First-principles data

| Formula | Symmetry | Case | Functional | Remark | Result |
|---|---|---|---|---|---|
| ordered Sc$_{0.25}$Al$_{0.75}$N | Amm2, No. 38 | under biaxial strain of +2% in the (010) plane | M06-HF | - | computed energy band gap 9.6 eV |
| Cd$_{2}$C$_{3}$ | C2/m, No. 12 | - | GGA-PBEsol | - | heat of formation 0.9 eV/atom |
| V$_{2}$CrMo$_{2}$ | I4mm, No. 107 | - | DFT-LDA | - | computed energy band gap 0.0 eV |
| CuNiO$_{2}$ | C2/m, No. 12 | +1% (001) biaxial strain, out-of-plane dimension fixed | r²SCAN | doubtful | maximum site-projected spin moment 1.565 μ_B; E$_{strain}$ 2.421 meV atom⁻¹; avg. in-plane stress (+ = tension) 3.990 GPa |
| half-Heusler TaIrSn | - | - | GGA-PBEsol | - | heat of formation -0.5 eV/atom |
| RbCd4P2As | R-3m | +1.5% biaxial strain in the (0001) plane, other dimensions held | BEEF-vdW | without LO-TO splitting | highest phonon wavenumber at q = 0 (without LO–TO splitting) 250 cm^-1 |
| Ti3Si4C7 | R3m | - | GGA-PBEsol | - | hole eff. mass (directional harmonic avg.) 0.782 mₑ |
| ordered AsSeI$_{0.75}$Br$_{0.25}$ | Cm, No. 8 | - | rVV10 | - | cell volume per atom 30 Å3/atom |
| ordered RbAgSe$_{0.5}$Te$_{0.5}$ | P$\bar{6}$m2, No. 187 | - | GGA-PBEsol | - | elastic tensor component C$_{44}$ 12.36 GPa; VRH Poisson's ratio 0.272; aggregate compressional wave velocity V$_{P}$ 3.071 km/s; polycrystalline transverse sound velocity 1.718 km/s; θ$_{D}$ from elastic constants 181.1 K |
| PtNiSi$_{4}$ | R$\bar{3}$m, No. 166 | - | r²SCAN | - | cell volume per atom 15 Å3/atom |
| SrIrSn | P4/nmm | - | r²SCAN | - | cell volume per atom 26 Å3/atom |
| AgIn$_{3}$Ga$_{2}$S$_{4}$Se$_{4}$ | P$\bar{4}$, No. 81 | - | PET-OMat-S (machine-learned potential) | - | polycrystalline transverse sound velocity 1.848 km/s; θ$_{D}$ from elastic constants 204.9 K |
| Li$_{2}$CaOS | P4/mmm, No. 123 | - | LDA (VWN) | - | electron band mass 0.44 mₑ |
| La$_{2}$PdZnAs$_{2}$O$_{2}$ | P$\bar{4}$m2, No. 115 | uniaxial strain ∥ [100]: +0.8% | r²SCAN | - | N(E) within ~0.2 eV of E$_{F}$ 0.442 states/eV per atom |
| PtPdAl2 | Fm-3m | - | GGA-PBEsol | - | lowest zone-centre optic mode frequency (negative when imaginary) 104.5 cm^-1; mean free path l$_{e}$ of conduction electrons at room temperature 11.25 nm |
| PdAl$_{5}$ | I4/mcm, No. 140 | - | r²SCAN | - | bulk resistivity at room temperature 17 μΩ·cm |